Computed values

At the GGA-PBEsol level, Sm4SbSe3 (I4/mmm) ((001) plane strained biaxially by -1%) shows a volume of 27 Å³/atom.